Calculated properties

Crystal, Space group, Theory, Magnetic moment [μB per atom]
Cs2MnF2Br4, I4/mmm, HSE06, 0.33